a-Al2O3 (7.2 OH/nm²), reaction MoF6 → MoF5* + F* at a full inhibitor layer of acetic acid (bound by AcOH + OH* → C2H3O2* + H2O; 5.4 per nm²), less one molecule per cell,, 1.11 nm² periodic slab model by r2SCAN+rVV10 (remark: not checked against measurements; one patch of a glass that a learned potential made; the reference layer relaxed to a lower form; the slab has a lower form) → saddle-point energy relative to the isolated reactants 0.90 eV, ΔE‡ (from the adsorbed state) 1.46 eV, change in transition-state energy due to the inhibitor (inhibited − uninhibited, most favorable site on each) 2.70 eV
otherwise H-covered 4H-SiC(000-1) with bilayer steps, reaction Br* + H* → HBr(g) (recombinative desorption) at two neighbouring atoms of a step's edge (Si-Br and Si-H), 2.62 nm² cell by ωB97M-V//r2SCAN+rVV10 (remark: r2SCAN+rVV10 missed its lab check on barriers; a spin crossing wasn't calculated; a structure isn't fully relaxed; its electronic state is in doubt; the saddle may be that of another motion) → overall activation energy, largest rise from any state to a later one, with desorption included 4.60 eV